LAK with a full core hole on r2SCAN geometries run on low-density amorphous structure of InGaZnO4 at 4.75 grams per cubic centimetre, O atom (neighbours In at 2.14 Å (which has 5 O), In at 2.16 Å (5 O), In at 2.18 Å (5 O), Zn at 2.29 Å (4 O)), defect-free, quenched sample 3, rearranged to a lower-energy structure, broadened by 1 eV, energy axis aligned to the experimental ZnO peak (remark: not checked against measurements; a learned potential made the glass) finished: peak absorption cross section at the oxygen K edge (1st peak out of 3) = 1.05 Mb, O K-edge absorption cross section at the 2nd of 3 peaks = 0.69 Mb, O K-edge XANES peak cross-section (peak 3 of 3) = 0.39 Mb
r2SCAN+rVV10 run on otherwise H-terminated GaN(0001), reaction CH3* + H* → CH2* + H2(g) (elimination from an adsorbed fragment; the group's H leaves with the other site's H) at two neighbouring top atoms (Ga-CH3 and Ga-H), θ(H) = 3/4, in-plane cell area 1.05 nm² finished: zero-point vibrational energy correction to the barrier height = -0.11 eV, zero-point energy correction to the reaction energy to the separated products = -0.22 eV